{"compound": "rutile MgF2", "system": "lithium in an interstitial position, with the pure elements as reservoirs", "method": "rev-vdW-DF2 with HSE06 band edges", "remark": "a lower state may be missing; not checked against measurements", "ΔH_f (E_F = E_VBM + E_g/2) [eV]": -1.92, "favored charge state for the Fermi level at the gap center [e]": 1}
{"compound": "HfCl4* on β-Ga2O3(010) fluorinated with 2.9 on-top and 8.7 bridging F per nm²", "system": "coverage 0.73 per nm², intact", "method": "RPA@PBEsol//r2SCAN+rVV10", "remark": "not checked against measurements; the surface is metastable, as it has a lower form; at best metastable, as a reacted form is lower in r2SCAN+rVV10; a bond of the surface opens", "adsorption energy, negative when adsorption is favourable [eV]": -1.87}